First-principles data

r2SCAN gives Ga3AlSb3As (space group Amm2, orthorhombic) an alloy formation enthalpy from the Amm2 parent compounds Ga3AlSb4 and Ga3AlAs4 of 41.53 meV/atom.
HSE06 predicts that Al substituting for Zn in Ba4AgZn (space group P4/mmm) (1 in 4) (remark: doubtful: the average over energy may be far from the value at the Fermi level itself, and can even change the other way) has a near-Fermi-level density of states (DOS, window half-width ≈ 0.4 eV) of 0.900 states/eV per atom.
PBEsol predicts that a thin (010)-oriented layer of BiSb3Te6 (about 8 Å thick (on the ordered crystal's own axes)) has an electron affinity (EA) of 4.30 eV.
LDA gives Mg2GeO4 (magnesium orthogermanate) (space group Pbam, orthorhombic) (remark: doubtful: it includes the strain energy of another functional's geometry) an E_form of -2.65 eV atom⁻¹.
optB88-vdW gives the (101) surface of Mg4Pt5Cu (space group P4/mmm) (11.6 Å film) (remark: doubtful) a near-Fermi-level density of states (DOS, window half-width ≈ 0.2 eV) of 0.355 states/eV per atom.
r2SCAN gives the (100) surface of MgIrZn2 (space group I4/mmm) (5.7 Å film) (remark: doubtful) a near-Fermi-level density of states (DOS, window half-width ≈ 0.2 eV) of 0.416 states/eV per atom.
r2SCAN gives YRu2Ga2C (space group P4/mmm, tetragonal) a unit-cell edge length a of 4.078 angstrom and a unit-cell edge length c of 5.495 angstrom.
PBEsol+D3 gives the (010) surface of CdHg2Te3 (space group Cc, monoclinic) (6.9 Å film) (remark: doubtful: it includes the strain energy of another functional's geometry) a specific surface energy of 0.40 J/m^2.
PBEsol gives a neutral Zn vacancy (site 3 of 7) in MgZn7S7Te (space group P1) (32-atom cell, from the pure elements) an E_form of 2.30 eV.
HISS predicts that the (010) surface of BaVSn2F8 (space group P-1, triclinic) (16.5 Å film) has a magnetic moment of 0.25 μ_B/atom.
PBEsol predicts that the (100) surface of Co2PtPd (space group P4/nmm, tetragonal) (5.3 Å film) has an average nearest-neighbor distance ⟨dNN⟩ of 2.394 angstrom, a slab thickness between the outermost nuclei of 4.079 angstrom and a minimum atomic pair distance r_min of 2.181 angstrom.
r2SCAN predicts that the (110) surface of YTi2Co3 (space group P4/mmm) (10.5 Å film) has a WF of 3.67 eV.
AM05 predicts that the (110) surface of TiAuAl (space group I4mm, tetragonal) (4.1 Å film) (remark: doubtful: it includes the strain energy of another functional's geometry) has a specific surface energy of 1.73 J/m^2.
r2SCAN predicts that the O_N defect (site 2 of 2) in Ti8Al2C3N3 (space group P-3m1, trigonal) (11.1% O) has a unit-cell edge length a of 3.031 angstrom, a unit-cell edge length c of 23.45 angstrom, a ⟨d⟩ from the doped site to its 6 NNs of 2.155 angstrom and a ΔV_atom/V_atom of 0.043 %.
r2SCAN predicts that the neutral V_N defect (site 5 of 6) in ordered Sc0.625Al0.375N (space group P4mm, tetragonal) (32-atom cell, from the pure elements) has an E_form of 4.35 eV.
r2SCAN gives the neutral La_Al defect in LaCuAlSi2 (space group I-4m2, tetragonal) (25-atom cell) an average outward movement of the atoms coordinating the defect site of 0.255 angstrom and a largest host-atom relaxation distance of 0.263 angstrom.
HSEsol gives the (100) surface of IrSn4 (space group P4/nbm, tetragonal) (12.7 Å film) (remark: doubtful: it includes the strain energy of another functional's geometry) a specific surface energy of 1.19 J/m^2.
LDA predicts that N substituting for O (site 3 of 4) in La3FeO6 (space group Cmc21) (8.33% N) has a total spin magnetic moment of the cell of 9 μ_B and a largest atomic spin magnetic moment of 3.893 μ_B.
vdW-DF3-opt1 predicts that AsP2S6 (space group P-31m, trigonal) has an E_form of -0.18 eV atom⁻¹.
r2SCAN gives TiNbSi (space group P-62m, hexagonal) a unit-cell edge length a of 6.800 angstrom, a unit-cell edge length c of 3.560 angstrom, a mass density of 5.901 g cm⁻³, an average nearest-neighbor distance ⟨dNN⟩ of 2.579 angstrom and a minimum atomic pair distance r_min of 2.476 angstrom.
r2SCAN+rVV10 gives the Li_Ge defect in quartz-type germanium oxide (1 in 9) a total spin magnetic moment of the cell of 3 μ_B and a largest atomic spin magnetic moment of 0.757 μ_B.
PBEsol gives the Y_Ti defect in geikielite (magnesium titanium trioxide) (space group R-3, rhombohedral) (1 in 8) a calculated largest spacing between adjacent energy levels near the Fermi level of 3.375 eV and a calculated gap between the highest occupied and lowest unoccupied levels of 0.000 eV. In the lab, undoped MgTiO3 (R-3) shows a band gap of 3.7 eV (298 K).
LDA predicts that the neutral V_Se defect in ScSe (scandium monoselenide) (space group P63/mmc, hexagonal) (36-atom cell) has a near-Fermi-level density of states (DOS, window half-width ≈ 0.4 eV) of 0.730 states/eV per atom.
PBEsol gives a thin (110)-oriented layer of MgZrZn2 (about 12 Å thick, with Li for the outermost Mg) a WF of 4.24 eV.